Calculated properties

ωB97M-V/SMD//B3LYP-D4 with no outer waters predicts that [Hf(OH)2(H2O)6]²⁺ + C2H2O4 = [Hf(C2O4)(H2O)6]²⁺ + 2 H2O (aqueous) (ligand, in any protonation state: oxalate) (remark: not checked against measurements, and ωB97M-V/SMD's mean absolute error on binding constants is 8.1 log units) has a base-10 logarithm of the equilibrium constant at 25 °C of 12.0 and a ΔrG° at 25 °C of -68.3 kJ/mol.
PBE0-D3(BJ)/SMD//B3LYP-D4 with 12 explicit outer waters gives the aqueous equilibrium [Ge(OH)5]⁻ + C6H8O7 ⇌ [Ge(C6H5O7)(OH)2(H2O)]⁻ + 2 H2O (ligand, in any protonation state: citrate) (remark: not checked against measurements, and ωB97M-V/SMD's mean absolute error on binding constants is 1.8 log units) a base-10 logarithm of the equilibrium constant at 25 °C of 13.3.
LC-ωPBE-D3(BJ)/SMD//B3LYP-D4 with no outer waters predicts that the complex formation equilibrium NH3 + [TiO(H2O)5]²⁺ ⇌ [TiO(NH3)(H2O)4]²⁺ + H2O in aqueous medium (remark: not checked against measurements, and ωB97M-V/SMD's mean absolute error on binding constants is 8.1 log units) has a base-10 logarithm of the equilibrium constant at 25 °C of 6.2.
ωB97M-V/C-PCM//B3LYP-D4 with no outer waters predicts that the aqueous equilibrium [Si(C2H4NO2)(OH)3] + C2H5NO2 ⇌ [Si(C2H4NO2)2(OH)2] + H2O (ligand, in any protonation state: glycinate) (remark: not checked against measurements, and ωB97M-V/SMD's mean absolute error on binding constants is 8.1 log units) has a base-10 logarithm of the equilibrium constant at 25 °C of 2.9.
ωB97M-V/SMD//B3LYP-D4 with no outer waters and a literature proton hydration energy predicts that [Hf(OH)4(H2O)2](aq) + CH3O3S⁻(aq) + H⁺(aq) ⇌ [Hf(CH3O3S)(OH)3(H2O)2](aq) + H2O (ligand, in any protonation state: methanesulfonate) (remark: not checked against measurements, and ωB97M-V/SMD's mean absolute error on binding constants is 8.1 log units) has a base-10 logarithm of the equilibrium constant at 25 °C of 5.3 and a ΔrG° at 25 °C of -30.2 kJ/mol.
ωB97M-V/C-PCM//B3LYP-D4 with no outer waters predicts that the aqueous equilibrium [Si(H2SiO4)(OH)3]⁻ + H4SiO4 ⇌ [Si(H2SiO4)(H3SiO4)(OH)2]⁻ + H2O (ligand, in any protonation state: silicate) (remark: not checked against measurements, and ωB97M-V/SMD's mean absolute error on binding constants is 8.1 log units) has a base-10 logarithm of the equilibrium constant at 25 °C of 5.0.
ωB97M-V/SMD//B3LYP-D4 with no outer waters predicts that the formation of [VO2(C3H2O4)(H2O)]⁻ and H2O from [VO2(OH)2]⁻ and C3H4O4 in aqueous media (ligand, in any protonation state: malonate) (remark: not checked against measurements, and ωB97M-V/SMD's mean absolute error on binding constants is 8.1 log units) has a base-10 logarithm of the equilibrium constant at 25 °C of 1.7 and a ΔrG° at 25 °C of -9.8 kJ/mol.
ωB97M-V/SMD//B3LYP-D4 with 12 explicit outer waters gives [MoO3(OH)]⁻(aq) + Cl⁻(aq) + H⁺(aq) ⇌ [MoO3Cl]⁻(aq) + H2O (remark: not checked against measurements, and ωB97M-V/SMD's mean absolute error on binding constants is 1.8 log units) a base-10 logarithm of the equilibrium constant at 25 °C of -3.9 and a ΔrG° at 25 °C of 22.2 kJ/mol.